Simulation summary

| crystal | symmetry | system | functional | remark | result |
|---|---|---|---|---|---|
| h-BN | P6₃/mmc, no. 194 | Al_B-C_B | hybrid DFT (HSE06) | - | transition level above valence band (+1/0) 3.88 eV; transition level below conduction band (+1/0) 1.67 eV; transition level above valence band (0/-1) 4.77 eV; transition level below conduction band (0/-1) 0.78 eV |
| cubic CaF₂ | Fm3̄m, no. 225 | O_F-v_F | DFT (r2SCAN) | the host may rearrange around O_F–v_F(+2) | transition level above valence band (+2/+1) 0.41 eV |
| SiSeS | P21/c | F on S's site | r2SCAN+rVV10 with HSE06 band edges | - | transition level above valence band (+1/0) 1.54 eV; transition level below conduction band (+1/0) 2.15 eV; transition level above valence band (0/-1) 2.17 eV; transition level below conduction band (0/-1) 1.53 eV |
| triclinic Ag₂VO₂(AsO₄) | P1̄, no. 2 | Hᵢ center | r2SCAN with HSE06 band edges | - | transition level above valence band (+1/0) 2.09 eV; transition level below conduction band (+1/0) 0.81 eV |